Calculated properties

r2SCAN-D4//ωB97X-D3(BJ) run on electron-induced dipolar dissociation of gaseous ZrHF3 into H⁻ and ZrF3⁺ (remark: not checked against measurements) finished: reaction threshold energy from thermochemistry at 0 K = 10.22 eV
PBEsol ΔSCF on r2SCAN+rVV10 geometries run on a-Al2O3 (7.2 OH/nm²), O atom (bonded to C and Ti; accepting an H bond from O; one of 3 alike) of intact adsorbed Ti(OMe)4, adsorbate coverage of 0.90 per nm² (remark: not checked against measurements; one small patch, and a learned potential made the glass; the surface is metastable, as it has a lower form) finished: core-level O 1s binding-energy shift (relative to O bonded to C and Ti in gaseous Ti(OMe)4) = 0.17 eV
DFT-r2SCAN run on amorphous oxide of Ga and Zn in the atomic ratio 1:1, Ga atom (neighbours O at 1.86, 1.87, 1.91 and 2.01 Å; nearest metal Zn at 2.91 Å; 5.91 Å from the defect) at an O vacancy holding one H (charge 0; as H on metal; the missing O was bonded to 2 Ga and 1 Zn; nearest metals Ga at 1.8 Å, Zn at 2.0 Å, Ga at 2.9 Å, Zn at 3.0 Å and Zn at 3.1 Å) (remark: not checked against measurements; a learned potential made the glass; this method's Ga and In couplings were 30 to 70% too small in two measured radicals; the isotropic part lacks core polarization; this form is never the stable one in HSE06) finished: a_iso for ⁶⁹Ga = 61.7 MHz, ⁶⁹Ga principal hyperfine coupling (smallest in magnitude) = 59.4 MHz, ⁶⁹Ga hyperfine principal value (intermediate in magnitude) = 59.5 MHz, largest-magnitude principal value of the ⁶⁹Ga hyperfine tensor = 66.4 MHz
transition-state theory on rev-vdW-DF2//r2SCAN+rVV10 run on amorphous Si3N4, surface groups: 4.3 NH2/nm² + 4.3 NH/nm², triethylaluminium adsorbed, surface cell area 1.16 nm² (remark: not checked against measurements; one patch of a glass that a learned potential made; the slab has a lower form) finished: activation energy of non-dissociative desorption at 250 °C (Arrhenius) = 1.52 eV, log10 of the first-order rate constant for molecular desorption in s⁻¹ at 150 °C = 1.5, log10 of the first-order rate constant for molecular desorption in s⁻¹ at 250 °C = 5.0, log10 of the first-order rate constant for molecular desorption in s⁻¹ at 350 °C = 7.3, log10 of the first-order rate constant for molecular desorption in s⁻¹ at 450 °C = 9.0
r2SCAN+rVV10 run on InN(10-10) clean surface, reaction Si (adatom) + In (top layer) → Si (top layer) + In (adatom) (an adatom's exchange into the top layer), 1.61 nm² supercell (remark: a carrier lies partly on the slab's underside) finished: zero-point vibrational energy (ZPVE) correction to the reaction energy = 0.05 eV
r2SCAN+rVV10 run on 12.5 cat.% Y + 6.25 cat.% Ti co-doped tetragonal HfO2 (P42/nmc) with compensating O vacancies on 3.12% of O sites, stress-free, Hf26Y4Ti2O62 SQS supercell, one configuration (remark: the tetragonal cell is distorted, and is tetragonal only on average) finished: average effective coordination number of O = 3.4, average bond length lav of O = 2.136 Å
DFT-PBEsol run on Hf0.5Zr0.5O2 (polar orthorhombic Pca2₁) doped with Al on 6.25% of the cation sublattice and charge-balanced by vacancies on 1.56% of O sites, (001) thin film under -1% biaxial strain, one quasirandom Hf15Zr15Al2O63 supercell (remark: not checked against measurements) finished: tr(ε^S)/3 (static, relative) = 25.5, through-thickness static dielectric constant at fixed strain = 29.6, direction-averaged optical permittivity = 5.22, long-axis (a) static dielectric constant, strain-clamped = 21.2, static dielectric constant along b at fixed strain = 25.6, static dielectric constant along the polar c axis at fixed strain = 29.6
HSE06 (partly with r2SCAN force constants) + T-matrix and Boltzmann transport run on ZnInGaO4 (R3m), B on Zn's site, ordered model, charge +1, no free-carrier scattering, 1e20 defects/cm³ (remark: the same calculation in r2SCAN missed its lab check on dopants that give free carriers; the defect's scattering is probably a little low; the real, disordered material conducts heat much less well) finished: in-plane (⊥ c) lattice thermal conductivity at 300 K = 20.8 W/(m·K), lattice thermal conductivity along the c axis at 300 K = 15.0 W/(m·K)
rev-vdW-DF2//r2SCAN+rVV10 run on clean, unfunctionalized surface of amorphous HfO2, reaction MoO2Cl2 → MoO2Cl* + Cl* at a full inhibitor layer of (dimethylamino)trimethylsilane (bound by SiMe3(NMe2) → SiC3H9* + C2H6N*; 0.8 per nm²), surface cell area 1.19 nm² (remark: not checked against measurements; one patch of a glass that a learned potential made) finished: ΔE_rxn (separated reactants → adsorbed products) = -1.12 eV
r2SCAN+rVV10 on rescaled rev-vdW-DF2 geometries run on O absorbed interstitially just beneath the CoSi(100) surface with Co/Si termination, O: 1.3 at./nm², strongest-binding site 2.15–4.3 Å deep (remark: the same calculation in rev-vdW-DF2 missed its lab check on pure metals; the slab may have a lower magnetic state) finished: ΔE vs. O(ads) = 3.62 eV
DFT-r2SCAN run on amorphous In-Ga-Zn-O (In:Ga:Zn = 2:1:1), 12 O atoms (those within 4 Å of the defect) at an O vacancy (charge 0; the missing O was bonded to 2 Ga and 1 Zn; nearest metals Zn at 1.5 Å, Ga at 1.6 Å, Ga at 2.3 Å, Ga at 2.5 Å and Ga at 3.4 Å) (remark: not checked against measurements; a learned potential made the glass) finished: average defect-induced change in the initial-state O 1s binding energy of the same atoms = 0.04 eV
rev-vdW-DF2 run on the reaction SiH3CH2CHCH2* → SiH2CH2CHCH2* + H* on Si-terminated NiSi2(111) finished: d(Si–H) at the transition state for the bond being cleaved = 1.82 Å, imaginary frequency of the transition state (magnitude, rigid slab) = 635 cm⁻¹, net Bader charge of the adsorbate at the transition state = -1.37 e, E_ZPE(TS) − E_ZPE(IS) = -0.08 eV